Relaxed structures from a DFT study of Zn(C2H5)2 adsorbed on Mo(110) precovered with 2.3 (Cp) per nm²

They can include metastable forms and reference structures, such as a clean host or a free molecule. Learned potentials proposed many of the starting structures, and made any amorphous part.

A slab (C24H30Mo100Zn), relaxed in rev-vdW-DF2 with the first 50 atoms held:
155
Lattice="13.6343 0 0 -4.5448 12.8545 0 0 0 25" pbc="T T F"
Mo 0 0 6
Mo 2.727 0 6
Mo 5.454 0 6
Mo 8.181 0 6
Mo 10.907 0 6
Mo -0.909 2.571 6
Mo 1.818 2.571 6
Mo 4.545 2.571 6
Mo 7.272 2.571 6
Mo 9.998 2.571 6
Mo -1.818 5.142 6
Mo 0.909 5.142 6
Mo 3.636 5.142 6
Mo 6.363 5.142 6
Mo 9.089 5.142 6
Mo -2.727 7.713 6
Mo 0 7.713 6
Mo 2.727 7.713 6
Mo 5.454 7.713 6
Mo 8.181 7.713 6
Mo -3.636 10.284 6
Mo -0.909 10.284 6
Mo 1.818 10.284 6
Mo 4.545 10.284 6
Mo 7.272 10.284 6
Mo 0.909 1.286 8.226
Mo 3.636 1.286 8.226
Mo 6.363 1.286 8.226
Mo 9.089 1.286 8.226
Mo 11.816 1.286 8.226
Mo 0 3.856 8.226
Mo 2.727 3.856 8.226
Mo 5.454 3.856 8.226
Mo 8.181 3.856 8.226
Mo 10.907 3.856 8.226
Mo -0.909 6.427 8.226
Mo 1.818 6.427 8.226
Mo 4.545 6.427 8.226
Mo 7.272 6.427 8.226
Mo 9.999 6.427 8.226
Mo -1.818 8.998 8.226
Mo 0.909 8.998 8.226
Mo 3.636 8.998 8.226
Mo 6.363 8.998 8.226
Mo 9.089 8.998 8.226
Mo -2.727 11.569 8.226
Mo 0 11.569 8.226
Mo 2.727 11.569 8.226
Mo 5.454 11.569 8.226
Mo 8.181 11.569 8.226
Mo 0.02 0 10.447
Mo 5.447 0.001 10.43
Mo 3.636 5.132 10.423
Mo 0.917 5.159 10.441
Mo 9.092 5.163 10.439
Mo 2.739 7.721 10.419
Mo 5.446 7.689 10.442
Mo 7.278 10.267 10.408
Mo 3.619 12.848 10.421
Mo 2.739 0.006 10.469
Mo 10.892 0.015 10.469
Mo 1.81 2.596 10.452
Mo 4.531 2.577 10.476
Mo 7.276 2.55 10.458
Mo 9.989 2.579 10.492
Mo 12.718 2.559 10.455
Mo -1.801 5.116 10.468
Mo 6.365 5.12 10.454
Mo -2.705 7.693 10.456
Mo -0.009 7.726 10.456
Mo 8.177 7.722 10.463
Mo -3.606 10.268 10.484
Mo -0.928 10.305 10.5
Mo 1.815 10.275 10.475
Mo 4.566 10.277 10.46
Mo 10.003 6.441 12.533
Mo 2.786 11.548 12.537
Mo 0.854 1.21 12.619
Mo 3.665 1.274 12.561
Mo 6.431 1.35 12.622
Mo 11.859 1.268 12.638
Mo 5.436 3.839 12.603
Mo 10.863 3.797 12.611
Mo 1.797 6.392 12.57
Mo 4.583 6.447 12.578
Mo 0.93 9.005 12.553
Mo 9.149 8.997 12.578
Mo 8.151 11.512 12.551
Mo 5.43 11.591 12.57
Mo -0.019 3.817 12.692
Mo 2.722 3.868 12.676
Mo 8.19 3.954 12.669
Mo -0.88 6.367 12.669
Mo 7.261 6.47 12.688
Mo -1.785 8.945 12.717
Mo 3.647 8.951 12.69
Mo 6.382 9.017 12.666
Mo 0.067 11.649 12.683
Mo 9.096 1.192 12.756
Mo -2.724 11.592 12.837
C 13.258 0.499 14.568
C 7.604 1.532 14.635
C 6.932 2.897 14.558
C 1.984 5.222 14.611
C 0.796 6.14 14.644
C 5.626 6.699 14.646
C 4.415 7.598 14.621
H -1.596 7.745 14.61
C 1.124 0.263 14.669
C 9.259 3.24 14.71
C 1.452 3.842 14.717
C 6.801 7.597 14.741
C 4.926 8.985 14.724
Zn -1.033 10.442 14.739
C 9.148 11.013 14.652
H 1.215 12.009 14.671
C 8.073 12.015 14.681
C 9.058 1.775 14.838
C 7.971 3.913 14.824
C -0.397 5.274 14.752
C 0.016 3.897 14.915
C 6.356 8.966 14.904
H 5.948 3.038 15.037
H 8.979 10.004 15.046
C -3.189 11.675 14.959
H 10.173 3.712 15.106
H 4.323 9.806 15.126
H 7.152 0.729 15.226
H 1.741 0.971 15.23
H 12.836 1.29 15.202
H 2.042 3.034 15.155
H 2.864 5.49 15.201
H -1.342 5.614 15.186
H 0.861 7.058 15.235
H 3.549 7.316 15.228
H 7.759 7.278 15.165
H 5.588 5.798 15.268
H 7.171 11.886 15.286
H 4.078 0.836 15.436
H 7.796 4.807 15.422
C -1.586 8.575 15.37
H 6.92 9.742 15.418
C 0.425 11.703 15.405
H -0.561 3.155 15.462
H 9.624 1.197 15.575
H 9.917 8.229 15.617
H -0.665 8.364 15.941
H -2.71 11.416 15.918
C 4.484 0.093 16.148
H 0.967 11.006 16.069
C -2.825 8.384 16.245
H 5.295 0.595 16.707
H 10.903 7.495 16.895
H -3.031 9.244 16.903
H -0.86 12.721 16.872

A slab (C24H30Mo100Zn), relaxed in rev-vdW-DF2 with the first 50 atoms held:
155
Lattice="13.6343 0 0 -4.5448 12.8545 0 0 0 25" pbc="T T F"
Mo 0 0 6
Mo 2.727 0 6
Mo 5.454 0 6
Mo 8.181 0 6
Mo 10.907 0 6
Mo -0.909 2.571 6
Mo 1.818 2.571 6
Mo 4.545 2.571 6
Mo 7.272 2.571 6
Mo 9.998 2.571 6
Mo -1.818 5.142 6
Mo 0.909 5.142 6
Mo 3.636 5.142 6
Mo 6.363 5.142 6
Mo 9.089 5.142 6
Mo -2.727 7.713 6
Mo 0 7.713 6
Mo 2.727 7.713 6
Mo 5.454 7.713 6
Mo 8.181 7.713 6
Mo -3.636 10.284 6
Mo -0.909 10.284 6
Mo 1.818 10.284 6
Mo 4.545 10.284 6
Mo 7.272 10.284 6
Mo 0.909 1.286 8.226
Mo 3.636 1.286 8.226
Mo 6.363 1.286 8.226
Mo 9.089 1.286 8.226
Mo 11.816 1.286 8.226
Mo 0 3.856 8.226
Mo 2.727 3.856 8.226
Mo 5.454 3.856 8.226
Mo 8.181 3.856 8.226
Mo 10.907 3.856 8.226
Mo -0.909 6.427 8.226
Mo 1.818 6.427 8.226
Mo 4.545 6.427 8.226
Mo 7.272 6.427 8.226
Mo 9.999 6.427 8.226
Mo -1.818 8.998 8.226
Mo 0.909 8.998 8.226
Mo 3.636 8.998 8.226
Mo 6.363 8.998 8.226
Mo 9.089 8.998 8.226
Mo -2.727 11.569 8.226
Mo 0 11.569 8.226
Mo 2.727 11.569 8.226
Mo 5.454 11.569 8.226
Mo 8.181 11.569 8.226
Mo 10.925 0.011 10.407
Mo 1.808 2.574 10.43
Mo 7.28 2.565 10.427
Mo 3.63 5.145 10.423
Mo 9.093 5.156 10.443
Mo 11.81 5.152 10.432
Mo -2.721 7.724 10.415
Mo 2.724 7.682 10.434
Mo 1.812 10.266 10.432
Mo 7.255 10.272 10.426
Mo 9.085 12.836 10.444
Mo 0.94 12.852 10.435
Mo 2.72 0.017 10.475
Mo 8.192 0.001 10.46
Mo -0.91 2.583 10.484
Mo 4.529 2.568 10.462
Mo 9.993 2.565 10.497
Mo 0.905 5.132 10.451
Mo 6.36 5.144 10.484
Mo -0.015 7.725 10.485
Mo 5.464 7.709 10.477
Mo 8.167 7.734 10.472
Mo -3.618 10.268 10.477
Mo -0.92 10.307 10.452
Mo 4.527 10.27 10.452
Mo 9.06 9.015 12.541
Mo 5.477 11.589 12.527
Mo 9.073 1.228 12.595
Mo 3.686 1.272 12.556
Mo 6.368 1.275 12.561
Mo 5.478 3.802 12.561
Mo -0.046 3.934 12.554
Mo 2.722 3.868 12.644
Mo -0.901 6.428 12.571
Mo 9.973 6.397 12.569
Mo 0.875 9.019 12.564
Mo 3.649 9.04 12.571
Mo 0.036 11.602 12.574
Mo 8.232 11.611 12.601
Mo 0.937 1.338 12.677
Mo 11.853 1.259 12.661
Mo 8.143 3.829 12.715
Mo 10.891 3.905 12.704
Mo 1.813 6.435 12.662
Mo 4.523 6.382 12.697
Mo 7.302 6.452 12.701
Mo 6.315 9.036 12.72
Mo -2.744 11.571 12.731
Mo -1.842 8.997 12.802
Mo 2.692 11.54 12.757
C 4.448 4.633 14.608
C 10.135 5.294 14.627
C 8.915 6.184 14.624
C 4.653 9.451 14.624
C 5.587 10.603 14.644
C 9.362 11.914 14.642
C 8.097 12.743 14.621
C 1.394 0.032 14.743
C 13.068 1.302 14.709
C 7.746 5.279 14.735
C 3.269 10.029 14.678
C 4.78 11.836 14.736
C 9.64 3.904 14.754
C 3.122 4.029 14.789
C 2.178 5.142 14.764
C 4.375 6.078 14.85
C 2.947 6.398 14.779
Zn -0.671 10.349 14.766
C 0.863 1.367 14.901
C 8.204 3.918 14.934
H 5.338 4.045 14.904
H 10.747 8.084 14.912
C 3.366 11.473 14.87
H -0.78 6.62 14.971
H 12.428 2.091 15.118
C -1.899 8.515 15.147
H 10.24 3.105 15.201
H 1.181 5.071 15.203
H 6.811 5.614 15.186
H 10.991 5.602 15.228
H 8.935 7.087 15.243
H 2.549 7.306 15.236
H 2.458 9.478 15.162
H 6.539 10.527 15.176
H 7.267 12.412 15.249
H -2.185 12.631 15.18
H 5.17 12.734 15.226
H 4.86 8.591 15.267
H 9.373 11.023 15.28
H 1.369 2.179 15.415
H 2.986 3.132 15.395
H 7.641 3.14 15.449
H 5.066 6.625 15.495
H 2.677 12.022 15.517
C -0.958 7.444 15.701
H 0.046 7.847 15.918
H -2.144 9.23 15.962
H 0.43 12.157 16.226
C -0.181 11.274 16.479
H -1.338 6.971 16.627
H -1.126 11.661 16.902
H 1.49 10.01 17.141
C 0.527 10.395 17.513
H -0.082 9.522 17.797
H 0.746 10.948 18.444

A slab (C24H30Mo100Zn), relaxed in rev-vdW-DF2 with the first 50 atoms held:
155
Lattice="13.6343 0 0 -4.5448 12.8545 0 0 0 25" pbc="T T F"
Mo 0 0 6
Mo 2.727 0 6
Mo 5.454 0 6
Mo 8.181 0 6
Mo 10.907 0 6
Mo -0.909 2.571 6
Mo 1.818 2.571 6
Mo 4.545 2.571 6
Mo 7.272 2.571 6
Mo 9.998 2.571 6
Mo -1.818 5.142 6
Mo 0.909 5.142 6
Mo 3.636 5.142 6
Mo 6.363 5.142 6
Mo 9.089 5.142 6
Mo -2.727 7.713 6
Mo 0 7.713 6
Mo 2.727 7.713 6
Mo 5.454 7.713 6
Mo 8.181 7.713 6
Mo -3.636 10.284 6
Mo -0.909 10.284 6
Mo 1.818 10.284 6
Mo 4.545 10.284 6
Mo 7.272 10.284 6
Mo 0.909 1.286 8.226
Mo 3.636 1.286 8.226
Mo 6.363 1.286 8.226
Mo 9.089 1.286 8.226
Mo 11.816 1.286 8.226
Mo 0 3.856 8.226
Mo 2.727 3.856 8.226
Mo 5.454 3.856 8.226
Mo 8.181 3.856 8.226
Mo 10.907 3.856 8.226
Mo -0.909 6.427 8.226
Mo 1.818 6.427 8.226
Mo 4.545 6.427 8.226
Mo 7.272 6.427 8.226
Mo 9.999 6.427 8.226
Mo -1.818 8.998 8.226
Mo 0.909 8.998 8.226
Mo 3.636 8.998 8.226
Mo 6.363 8.998 8.226
Mo 9.089 8.998 8.226
Mo -2.727 11.569 8.226
Mo 0 11.569 8.226
Mo 2.727 11.569 8.226
Mo 5.454 11.569 8.226
Mo 8.181 11.569 8.226
Mo 0.001 0.016 10.443
Mo 5.44 0 10.431
Mo 8.166 -0.001 10.431
Mo 3.627 5.137 10.424
Mo 0.911 5.158 10.441
Mo 9.089 5.162 10.436
Mo -2.707 7.702 10.445
Mo -0.007 7.727 10.45
Mo 2.739 7.726 10.421
Mo 5.445 7.692 10.443
Mo 7.267 10.278 10.422
Mo -0.902 2.56 10.455
Mo 1.813 2.596 10.454
Mo 4.525 2.582 10.466
Mo 7.275 2.552 10.451
Mo 10.014 2.573 10.508
Mo -1.807 5.117 10.464
Mo 6.363 5.122 10.455
Mo 8.17 7.724 10.456
Mo -3.622 10.281 10.476
Mo -0.898 10.282 10.459
Mo 1.821 10.28 10.479
Mo 4.563 10.28 10.466
Mo -1.805 12.848 10.46
Mo 6.351 12.853 10.489
Mo 9.999 6.436 12.531
Mo 2.776 11.559 12.548
Mo 0.894 1.217 12.616
Mo 3.612 1.292 12.568
Mo 6.406 1.345 12.611
Mo 5.423 3.834 12.595
Mo 10.858 3.831 12.614
Mo 1.796 6.41 12.554
Mo 4.574 6.457 12.578
Mo 0.914 9.024 12.566
Mo 9.135 8.969 12.552
Mo -2.69 11.543 12.608
Mo 8.187 11.52 12.636
Mo 5.431 11.601 12.587
Mo -0.035 3.855 12.676
Mo 2.701 3.874 12.685
Mo 8.174 3.949 12.669
Mo -0.886 6.405 12.657
Mo 7.242 6.457 12.689
Mo -1.815 8.973 12.72
Mo 3.653 8.975 12.69
Mo 6.388 9.017 12.676
Mo 0.041 11.645 12.689
Mo 9.075 1.233 12.775
Mo 11.826 1.262 12.771
C 6.866 2.924 14.534
C -4.081 12.437 14.52
C 7.493 1.538 14.64
C 1.945 5.316 14.624
C 0.779 6.26 14.645
C 5.598 6.686 14.65
C 4.396 7.596 14.622
C -0.025 0.992 14.678
C 9.199 3.18 14.742
C 1.385 3.953 14.732
H -1.98 7.797 14.725
C 4.916 8.976 14.733
Zn -0.91 10.331 14.738
C 7.938 3.905 14.817
C -0.426 5.426 14.768
C 6.78 7.572 14.753
C 8.413 11.549 14.789
H 0.962 12.267 14.77
C 7.228 12.377 14.81
C 12.148 0.928 14.91
C 8.943 1.73 14.87
C -0.048 4.044 14.919
C 6.344 8.94 14.919
H -3.1 12.149 14.941
H 5.881 3.101 15.001
H 10.13 3.624 15.126
H 4.318 9.797 15.141
H 7 0.754 15.226
H 1.966 3.127 15.154
H 2.835 5.564 15.206
H -1.367 5.788 15.193
H 0.855 7.207 15.187
H 7.737 7.247 15.176
H 3.522 7.324 15.22
H 6.253 12.01 15.157
H 3.438 0.758 15.33
H 0.571 1.689 15.273
H 5.548 5.779 15.263
H 8.525 10.608 15.318
H -0.662 3.312 15.436
H 7.788 4.801 15.42
C -1.86 8.666 15.417
H 9.623 8.89 15.398
H 6.904 9.707 15.444
C 0.192 11.861 15.467
H 9.48 1.119 15.601
H 11.628 1.617 15.58
C 3.974 0.168 16.102
H -1.064 8.336 16.108
C 10.443 8.867 16.139
H 0.791 11.303 16.209
H 4.644 0.868 16.634
H -3.24 9.809 16.709
H 10.222 8.042 16.84
H -1.331 12.682 16.824

A slab (C24H30Mo100Zn), relaxed in rev-vdW-DF2 with the first 50 atoms held:
155
Lattice="13.6343 0 0 -4.5448 12.8545 0 0 0 25" pbc="T T F"
Mo 0 0 6
Mo 2.727 0 6
Mo 5.454 0 6
Mo 8.181 0 6
Mo 10.907 0 6
Mo -0.909 2.571 6
Mo 1.818 2.571 6
Mo 4.545 2.571 6
Mo 7.272 2.571 6
Mo 9.998 2.571 6
Mo -1.818 5.142 6
Mo 0.909 5.142 6
Mo 3.636 5.142 6
Mo 6.363 5.142 6
Mo 9.089 5.142 6
Mo -2.727 7.713 6
Mo 0 7.713 6
Mo 2.727 7.713 6
Mo 5.454 7.713 6
Mo 8.181 7.713 6
Mo -3.636 10.284 6
Mo -0.909 10.284 6
Mo 1.818 10.284 6
Mo 4.545 10.284 6
Mo 7.272 10.284 6
Mo 0.909 1.286 8.226
Mo 3.636 1.286 8.226
Mo 6.363 1.286 8.226
Mo 9.089 1.286 8.226
Mo 11.816 1.286 8.226
Mo 0 3.856 8.226
Mo 2.727 3.856 8.226
Mo 5.454 3.856 8.226
Mo 8.181 3.856 8.226
Mo 10.907 3.856 8.226
Mo -0.909 6.427 8.226
Mo 1.818 6.427 8.226
Mo 4.545 6.427 8.226
Mo 7.272 6.427 8.226
Mo 9.999 6.427 8.226
Mo -1.818 8.998 8.226
Mo 0.909 8.998 8.226
Mo 3.636 8.998 8.226
Mo 6.363 8.998 8.226
Mo 9.089 8.998 8.226
Mo -2.727 11.569 8.226
Mo 0 11.569 8.226
Mo 2.727 11.569 8.226
Mo 5.454 11.569 8.226
Mo 8.181 11.569 8.226
Mo 5.442 0.01 10.447
Mo 10.921 0.003 10.425
Mo 1.804 2.549 10.445
Mo 7.269 2.568 10.417
Mo 3.622 5.15 10.432
Mo 9.103 5.152 10.441
Mo -2.71 7.721 10.41
Mo 2.729 7.696 10.44
Mo 8.187 7.715 10.439
Mo 4.562 10.286 10.421
Mo 9.067 12.845 10.431
Mo 4.533 2.591 10.456
Mo 10.001 2.573 10.484
Mo 12.715 2.575 10.465
Mo -1.788 5.133 10.462
Mo 0.921 5.115 10.453
Mo 6.353 5.145 10.498
Mo -0.004 7.714 10.464
Mo 5.463 7.716 10.484
Mo -3.636 10.282 10.475
Mo -0.908 10.281 10.456
Mo 1.812 10.287 10.477
Mo 7.257 10.278 10.454
Mo -1.812 12.835 10.451
Mo 3.648 12.838 10.458
Mo 6.362 1.3 12.541
Mo 0.925 1.307 12.57
Mo 9.032 1.287 12.563
Mo 5.466 3.845 12.555
Mo -0.846 6.402 12.557
Mo 9.998 6.399 12.576
Mo 1.854 6.498 12.615
Mo 0.903 9.03 12.607
Mo 6.411 8.95 12.595
Mo 9.066 8.994 12.558
Mo 3.659 9.056 12.635
Mo -2.708 11.532 12.557
Mo 2.714 11.598 12.563
Mo 11.793 1.244 12.681
Mo 3.605 1.283 12.655
Mo 0.042 3.846 12.702
Mo 8.174 3.808 12.723
Mo 2.763 3.853 12.663
Mo 10.925 3.901 12.7
Mo 7.335 6.419 12.703
Mo -1.835 8.928 12.656
Mo 8.189 11.532 12.664
Mo 0.021 11.591 12.741
Mo 5.472 11.584 12.666
Mo 4.539 6.409 12.759
C 2.382 8.176 14.523
C 10.105 0.458 14.592
C 2.036 1.438 14.636
C 0.856 2.362 14.646
C 10.153 5.343 14.629
C 8.921 6.212 14.633
C 2.876 6.758 14.645
C 1.393 3.734 14.748
C 4.714 8.233 14.748
Zn -0.908 10.21 14.73
H 0.196 12.776 14.7
C 11.47 0.978 14.814
C 3.229 2.293 14.753
C 9.675 3.944 14.751
C 7.764 5.294 14.757
C 3.525 9.058 14.789
C 6.935 11.452 14.788
C 5.537 11.863 14.828
C 7.785 12.645 14.776
H 9.217 1.058 14.88
C 2.826 3.667 14.915
C 4.343 6.816 14.879
C 8.242 3.942 14.95
H -2.648 8.186 14.973
H 1.404 8.455 14.954
H 5.687 8.599 15.107
H 1.983 0.493 15.187
H 4.18 1.949 15.17
H -0.011 2.089 15.25
H 10.293 3.163 15.197
H 0.805 4.558 15.165
H 6.807 5.607 15.182
H 11.012 5.663 15.225
H 2.289 6.054 15.242
H 8.94 7.131 15.227
H 7.278 10.504 15.205
H 8.78 12.639 15.222
H 3.444 9.999 15.324
H 3.442 4.412 15.409
H 4.786 11.363 15.438
H 2.245 11.731 15.355
C 0.085 11.885 15.367
H 11.68 1.811 15.491
H 7.687 3.159 15.463
H -0.48 7.04 15.513
H 4.828 6.173 15.621
C -1.901 8.693 15.615
C 1.416 11.677 16.088
H -0.712 12.196 16.068
C -0.994 7.655 16.277
H -2.501 9.252 16.356
H 1.492 10.702 16.595
H 1.606 12.461 16.844
H -1.56 6.964 16.929
H -0.207 8.114 16.898

A slab (C24H30Mo100Zn), relaxed in rev-vdW-DF2 with the first 50 atoms held:
155
Lattice="13.6343 0 0 -4.5448 12.8545 0 0 0 25" pbc="T T F"
Mo 0 0 6
Mo 2.727 0 6
Mo 5.454 0 6
Mo 8.181 0 6
Mo 10.907 0 6
Mo -0.909 2.571 6
Mo 1.818 2.571 6
Mo 4.545 2.571 6
Mo 7.272 2.571 6
Mo 9.998 2.571 6
Mo -1.818 5.142 6
Mo 0.909 5.142 6
Mo 3.636 5.142 6
Mo 6.363 5.142 6
Mo 9.089 5.142 6
Mo -2.727 7.713 6
Mo 0 7.713 6
Mo 2.727 7.713 6
Mo 5.454 7.713 6
Mo 8.181 7.713 6
Mo -3.636 10.284 6
Mo -0.909 10.284 6
Mo 1.818 10.284 6
Mo 4.545 10.284 6
Mo 7.272 10.284 6
Mo 0.909 1.286 8.226
Mo 3.636 1.286 8.226
Mo 6.363 1.286 8.226
Mo 9.089 1.286 8.226
Mo 11.816 1.286 8.226
Mo 0 3.856 8.226
Mo 2.727 3.856 8.226
Mo 5.454 3.856 8.226
Mo 8.181 3.856 8.226
Mo 10.907 3.856 8.226
Mo -0.909 6.427 8.226
Mo 1.818 6.427 8.226
Mo 4.545 6.427 8.226
Mo 7.272 6.427 8.226
Mo 9.999 6.427 8.226
Mo -1.818 8.998 8.226
Mo 0.909 8.998 8.226
Mo 3.636 8.998 8.226
Mo 6.363 8.998 8.226
Mo 9.089 8.998 8.226
Mo -2.727 11.569 8.226
Mo 0 11.569 8.226
Mo 2.727 11.569 8.226
Mo 5.454 11.569 8.226
Mo 8.181 11.569 8.226
Mo 2.745 0.012 10.443
Mo 10.913 0.007 10.427
Mo 4.533 2.6 10.436
Mo 7.263 2.559 10.444
Mo 12.713 2.555 10.449
Mo 0.895 5.123 10.438
Mo 9.094 5.162 10.445
Mo -2.697 7.711 10.438
Mo 2.719 7.703 10.41
Mo 4.532 10.265 10.449
Mo 9.991 10.272 10.443
Mo 5.471 0.004 10.466
Mo 1.812 2.572 10.457
Mo 9.98 2.58 10.474
Mo -1.816 5.137 10.46
Mo 6.384 5.128 10.455
Mo 3.625 5.161 10.462
Mo 0.02 7.71 10.463
Mo 5.469 7.697 10.463
Mo 8.18 7.729 10.466
Mo -0.93 10.3 10.457
Mo 1.799 10.292 10.465
Mo 7.252 10.295 10.476
Mo -4.529 12.84 10.475
Mo 3.655 12.838 10.476
Mo 9.09 1.27 12.544
Mo 5.419 3.855 12.544
Mo 4.598 6.412 12.536
Mo -1.81 8.964 12.547
Mo 0.873 9.046 12.542
Mo 8.17 11.564 12.544
Mo 3.617 1.281 12.609
Mo 6.375 1.28 12.551
Mo 11.814 1.282 12.551
Mo 0.011 3.873 12.623
Mo 9.993 6.403 12.619
Mo 3.657 9.027 12.584
Mo 9.087 9.009 12.554
Mo 0.939 1.255 12.669
Mo 8.149 3.823 12.698
Mo 2.688 3.888 12.668
Mo 10.865 3.874 12.673
Mo -0.868 6.404 12.67
Mo 7.311 6.432 12.711
Mo 1.848 6.472 12.67
Mo 6.326 8.979 12.713
Mo -2.742 11.537 12.703
Mo 2.729 11.526 12.719
Mo -0.007 11.61 12.71
Mo 5.479 11.599 12.714
C 3.777 0.127 14.641
C 1.151 4.165 14.64
C -0.082 5.029 14.64
C 8.821 6.143 14.638
C 4.745 9.234 14.638
C 3.514 10.105 14.641
C 2.569 1.02 14.658
C 9.617 3.892 14.75
C 2.308 5.092 14.727
C 7.682 5.199 14.746
C 10.07 5.301 14.653
C 0.398 6.431 14.719
C -1.28 11.591 14.734
C 1.39 0.127 14.754
C 5.904 10.153 14.761
C 3.993 11.503 14.764
C 8.185 3.857 14.937
C 1.831 6.444 14.908
C -2.714 11.618 14.935
C 5.427 11.505 14.952
H 3.279 4.789 15.132
H -0.219 7.243 15.114
H -0.673 10.77 15.124
H 4.644 0.424 15.24
H 0.426 0.456 15.158
H 10.248 3.092 15.152
H 6.712 5.492 15.158
H 8.811 7.055 15.238
H 4.728 8.317 15.237
H 2.66 9.781 15.242
H 6.864 9.838 15.184
H 3.375 12.301 15.189
H 2.611 1.918 15.28
H 1.135 3.276 15.276
H -0.911 4.715 15.282
H 10.898 5.637 15.286
H 7.638 3.05 15.421
H 2.386 7.242 15.401
H -3.297 10.838 15.418
H 5.986 12.295 15.45
H 0.745 9.221 15.871
H 9.882 8.663 16.056
C 0.464 9.253 16.942
Zn -1.471 8.981 17.019
C 10.232 8.723 17.104
H 0.507 11.444 17.119
H 0.958 8.38 17.404
H 10.17 6.559 17.499
H 9.787 9.644 17.52
H 2.059 10.669 17.483
C 0.965 10.556 17.582
H 8.661 7.397 17.89
C 9.76 7.498 17.902
H 0.732 10.597 18.656
H 10.067 7.558 18.957

A slab (C24H30Mo100Zn), relaxed in rev-vdW-DF2 with the first 50 atoms held:
155
Lattice="13.6343 0 0 -4.5448 12.8545 0 0 0 30" pbc="T T F"
Mo 0 0 6
Mo 2.727 0 6
Mo 5.454 0 6
Mo 8.181 0 6
Mo 10.907 0 6
Mo -0.909 2.571 6
Mo 1.818 2.571 6
Mo 4.545 2.571 6
Mo 7.272 2.571 6
Mo 9.998 2.571 6
Mo -1.818 5.142 6
Mo 0.909 5.142 6
Mo 3.636 5.142 6
Mo 6.363 5.142 6
Mo 9.089 5.142 6
Mo -2.727 7.713 6
Mo 0 7.713 6
Mo 2.727 7.713 6
Mo 5.454 7.713 6
Mo 8.181 7.713 6
Mo -3.636 10.284 6
Mo -0.909 10.284 6
Mo 1.818 10.284 6
Mo 4.545 10.284 6
Mo 7.272 10.284 6
Mo 0.909 1.286 8.226
Mo 3.636 1.286 8.226
Mo 6.363 1.286 8.226
Mo 9.089 1.286 8.226
Mo 11.816 1.286 8.226
Mo 0 3.856 8.226
Mo 2.727 3.856 8.226
Mo 5.454 3.856 8.226
Mo 8.181 3.856 8.226
Mo 10.907 3.856 8.226
Mo -0.909 6.427 8.226
Mo 1.818 6.427 8.226
Mo 4.545 6.427 8.226
Mo 7.272 6.427 8.226
Mo 9.999 6.427 8.226
Mo -1.818 8.998 8.226
Mo 0.909 8.998 8.226
Mo 3.636 8.998 8.226
Mo 6.363 8.998 8.226
Mo 9.089 8.998 8.226
Mo -2.727 11.569 8.226
Mo 0 11.569 8.226
Mo 2.727 11.569 8.226
Mo 5.454 11.569 8.226
Mo 8.181 11.569 8.226
Mo 2.745 0.012 10.446
Mo 10.911 0.006 10.428
Mo 4.533 2.6 10.44
Mo 7.262 2.562 10.443
Mo 0.896 5.123 10.44
Mo 9.095 5.163 10.446
Mo -2.695 7.711 10.439
Mo 2.72 7.703 10.409
Mo 4.532 10.265 10.448
Mo 9.993 10.272 10.443
Mo 5.47 0.006 10.467
Mo 1.811 2.572 10.461
Mo 9.979 2.58 10.476
Mo 12.714 2.555 10.454
Mo -1.815 5.135 10.461
Mo 6.385 5.128 10.455
Mo 3.626 5.16 10.46
Mo 0.02 7.71 10.46
Mo 5.47 7.696 10.464
Mo 8.181 7.73 10.466
Mo -0.929 10.3 10.455
Mo 1.796 10.293 10.464
Mo 7.251 10.296 10.477
Mo -4.53 12.839 10.476
Mo 3.654 12.839 10.477
Mo 9.089 1.272 12.544
Mo 5.418 3.853 12.544
Mo 4.602 6.41 12.536
Mo -1.809 8.963 12.545
Mo 0.873 9.047 12.537
Mo 8.167 11.565 12.544
Mo 3.61 1.274 12.619
Mo 6.374 1.283 12.552
Mo 11.814 1.284 12.553
Mo 0.015 3.878 12.633
Mo 9.996 6.399 12.619
Mo 3.656 9.029 12.58
Mo 9.083 9.009 12.55
Mo 0.944 1.253 12.679
Mo 8.148 3.827 12.703
Mo 2.687 3.887 12.671
Mo 10.865 3.88 12.679
Mo -0.867 6.4 12.671
Mo 7.314 6.433 12.712
Mo 1.853 6.476 12.665
Mo 6.323 8.982 12.716
Mo -2.743 11.528 12.702
Mo 2.724 11.527 12.716
Mo -0.009 11.612 12.715
Mo 5.475 11.6 12.718
C 3.752 0.108 14.647
C 1.167 4.198 14.639
C -0.065 5.069 14.639
C 8.85 6.148 14.644
C 4.728 9.237 14.637
C 3.495 10.108 14.637
C 1.36 0.067 14.747
C 2.524 0.984 14.651
C 2.327 5.123 14.722
C 7.694 5.222 14.748
C 10.084 5.282 14.654
C 0.419 6.471 14.722
C 9.606 3.881 14.754
C 5.886 10.157 14.761
C 3.975 11.507 14.762
C -1.282 11.565 14.751
C 8.174 3.871 14.94
C 1.853 6.477 14.904
C -2.716 11.566 14.936
C 5.409 11.509 14.954
H 3.297 4.818 15.126
H -0.193 7.285 15.124
H 0.393 0.379 15.156
H 10.224 3.072 15.159
H 6.727 5.529 15.157
H 4.711 8.322 15.24
H 2.638 9.786 15.239
H 6.845 9.842 15.185
H -0.671 10.756 15.165
H 3.357 12.306 15.186
H 4.603 0.423 15.259
H 2.549 1.877 15.282
H 1.148 3.317 15.288
H -0.89 4.757 15.287
H 10.916 5.603 15.286
H 8.862 7.059 15.251
H 7.612 3.072 15.421
H 2.417 7.275 15.384
H -3.281 10.775 15.424
H 5.967 12.299 15.454
H 2.412 0.412 17.442
H 0.085 12.095 17.839
H -2.402 11.705 18.226
C -1.943 12.696 18.366
H 4.547 0.745 18.748
C -0.44 12.591 18.675
H 2.05 0.341 19.176
Zn -0.022 11.635 20.322
H 1.124 9.916 21.757
C 0.37 10.69 21.979
H -0.54 10.141 22.277
H 1.781 12.113 22.882
C 0.851 11.582 23.134
H 0.106 12.347 23.4
H 1.051 10.998 24.047
